First-principles data

ZnZrO3 (R-3c) / r²SCAN+rVV10 / shear modulus of elasticity 81 GPa / modulus of elasticity in tension 214 GPa
Hg2ZnIn6P7S2 (Imm2) / r²SCAN+rVV10 / shear modulus of elasticity 21 GPa / modulus of elasticity in tension 58 GPa
InGe2SbTe6 (R3) / r²SCAN+rVV10 / shear modulus of elasticity 15 GPa / modulus of elasticity in tension 37 GPa
SrCdO2 (P3m1) / DFT-r2SCAN / shear modulus of elasticity 23 GPa / modulus of elasticity in tension 64 GPa
MnNb3Se6 (P6322) / DFT-r2SCAN / shear modulus of elasticity 45 GPa / modulus of elasticity in tension 109 GPa
Ag4Au4Cd (I4/mmm) / DFT-r2SCAN / shear modulus of elasticity 27 GPa / modulus of elasticity in tension 76 GPa
GaSi4As (Imm2) / DFT-r2SCAN / shear modulus of elasticity 61 GPa / modulus of elasticity in tension 148 GPa
IrSiSe (P21/c) / r²SCAN+rVV10 / shear modulus of elasticity 97 GPa / modulus of elasticity in tension 242 GPa
Rb4ZnP2 (R-3m) / r²SCAN+rVV10 / shear modulus of elasticity 7 GPa / modulus of elasticity in tension 20 GPa
AgHgZnInSeS3 (P2221) / DFT-r2SCAN / shear modulus of elasticity 19 GPa / modulus of elasticity in tension 51 GPa
K4CaI6 (R-3c) / r²SCAN+rVV10 / shear modulus of elasticity 7 GPa / modulus of elasticity in tension 19 GPa
VCr3B8 (Pm) / DFT-PBEsol / shear modulus of elasticity 246 GPa / modulus of elasticity in tension 576 GPa
tantalum oxytribromide (P42/m) / DFT-r2SCAN / shear modulus of elasticity 8 GPa / modulus of elasticity in tension 21 GPa
PaSi3 (Pm-3m) / DFT-PBEsol / shear modulus of elasticity 96 GPa / modulus of elasticity in tension 233 GPa
tantalum oxynitride (Pbca) / DFT-r2SCAN / shear modulus of elasticity 94 GPa / modulus of elasticity in tension 251 GPa
AlGe2Si2As (P3m1) / r²SCAN+rVV10 / shear modulus of elasticity 56 GPa / modulus of elasticity in tension 136 GPa
Tl2ZrTa2WO11 (P-1) / DFT-r2SCAN / shear modulus of elasticity 69 GPa / modulus of elasticity in tension 181 GPa
gallium phosphide (Pnnm) / DFT-r2SCAN / shear modulus of elasticity 52 GPa / modulus of elasticity in tension 129 GPa; vs lab value: GaP (F-43m): shear modulus 56 GPa (polycrystal, 298 K), Young's modulus 140 GPa
half-Heusler LiAlSi / DFT-r2SCAN / shear modulus of elasticity 44 GPa / modulus of elasticity in tension 107 GPa
ZrTa2B6 (P6/mmm) / DFT-r2SCAN / shear modulus of elasticity 230 GPa / modulus of elasticity in tension 545 GPa
K2MgTe2 (Ibam) / r²SCAN+rVV10 / shear modulus of elasticity 8 GPa / modulus of elasticity in tension 20 GPa
KNaPtTe (Pmmn) / DFT-r2SCAN / shear modulus of elasticity 10 GPa / modulus of elasticity in tension 25 GPa
TiGeVO6 (P42nm) / r²SCAN+U / shear modulus of elasticity 129 GPa / modulus of elasticity in tension 327 GPa
Sn5Sb6 (Cmmm) / DFT-r2SCAN / shear modulus of elasticity 28 GPa / modulus of elasticity in tension 71 GPa